DFT results

WC run on WMo2TaO8 (space group P2/m), +3.38% shear strain between [100] and [001] finished: calculated bandgap energy = 0.00 eV
r²SCAN run on HgAsP (space group C2) finished: calculated bandgap energy = 0.00 eV
r²SCAN run on NaPbLaBr6 (space group P3) finished: calculated bandgap energy = 3.47 eV
WC run on copper nickel sulfide (CuNiS2) (space group P6_3/mmc, hexagonal) finished: calculated bandgap energy = 0.00 eV
HSE run on Pt2CaGeSi (space group P4/nmm, tetragonal) finished: calculated bandgap energy = 0.00 eV
CAM-B3LYP run on K4Co7O16 (space group P21) finished: calculated bandgap energy = 4.64 eV
MGGAC run on zirconium cobalt nickel silicide (Zr2CoNiSi2) (space group R-3m, rhombohedral) finished: calculated bandgap energy = 0.00 eV
GGA-PBEsol run on Li2Ba2PBi (space group P-6m2, hexagonal) finished: calculated bandgap energy = 0.57 eV
LDA run on GeSi4C4Sn (space group Cm, monoclinic) finished: calculated bandgap energy = 0.00 eV
vdW-DF2 run on chromium manganese arsenide (CrMnAs) (space group P4/nmm, tetragonal) (remark: doubtful) finished: calculated bandgap energy = 0.00 eV
HSE12 run on Ir-Co-Ti compound IrCo6Ti5 (space group Cmmm, orthorhombic) finished: calculated bandgap energy = 0.00 eV
HSE run on Ti-Ir compound TiIr (space group P4/mmm, tetragonal), +1.6% strain along [110], no Poisson relaxation finished: calculated bandgap energy = 0.00 eV; vs lab value: unstrained TiIr (phase not stated): band gap 0 eV (a metal, no gap)
WC run on Sr-Ca-Pt-In compound SrCaPt6In4 (space group P6/mmm, hexagonal) finished: calculated bandgap energy = 0.00 eV
LDA run on Co-Ni compound CoNi5 (space group C2/m, monoclinic) finished: calculated bandgap energy = 0.00 eV
GGA-PBEsol run on Mg4Zn2S3Te3 (space group P3m1), at 3 GPa finished: calculated bandgap energy = 1.47 eV
LDA run on Ge4Si5C3 (space group P3m1) finished: calculated bandgap energy = 0.00 eV
GW (G0W0@r2SCAN) run on tungsten molybdenum sulfide (WMo2S6), sheet, biaxially strained in plane by +3% finished: calculated bandgap energy = 1.95 eV
GGA-PBEsol run on nickel gallium phosphide (Ni5GaP) (space group P4/mmm, tetragonal), +1.6% biaxial strain parallel to (100), zero out-of-plane strain finished: calculated bandgap energy = 0.00 eV
M06-SX run on GaCdPSe (space group R3m, rhombohedral) finished: calculated bandgap energy = 1.61 eV
HSE run on ScAgLi2 (space group Fm-3m), on the lattice of ScAgZn2 finished: calculated bandgap energy = 0.00 eV
r2SCAN+rVV10 run on La2Fe2SiGe3 (space group P-1) finished: calculated bandgap energy = 0.00 eV
HSE run on BaMn2In2 (space group I4/mmm) finished: calculated bandgap energy = 0.00 eV
r2SCAN+rVV10 run on Bi3SbS2Te4 (space group R3m, rhombohedral), (0001) plane strained biaxially by -3.6% finished: calculated bandgap energy = 0.90 eV
HSE06+D3(BJ) run on hafnium titanium tin sulfide (Hf2Ti2SnS10) (space group C2/m, monoclinic), external pressure of 2 GPa finished: calculated bandgap energy = 0.97 eV
N12-SX run on GaB3N2P2, sheet finished: calculated bandgap energy = 2.61 eV
evGW0@r2SCAN run on Ge3Si3N8 (space group R3, rhombohedral), (0001) plane strained biaxially by -1.5% finished: calculated bandgap energy = 5.31 eV
r2SCAN+rVV10 run on Ca-Pb-Al compound Ca5Pb4Al (space group P4/mmm, tetragonal), external pressure of 2 GPa finished: calculated bandgap energy = 0.00 eV
GLLB-SC run on sodium indium hafnium fluoride (NaInHfF6) (space group P312, trigonal), (10-10) plane strained biaxially by +2% finished: calculated bandgap energy = 7.73 eV
evGW0@r2SCAN run on C2H18HgN2O12S2 (space group P-1), at 1 GPa finished: calculated bandgap energy = 6.86 eV
HSE06+D3 run on Al2H2FBr3 (space group P3m1, trigonal) finished: calculated bandgap energy = 2.18 eV
GGA-PBEsol run on PdSeBr (space group C2/m, monoclinic) finished: calculated bandgap energy = 0.55 eV
r²SCAN run on V-Cr compound V7Cr6 (space group R-3m, rhombohedral), (0001) plane strained biaxially by +3% finished: calculated bandgap energy = 0.00 eV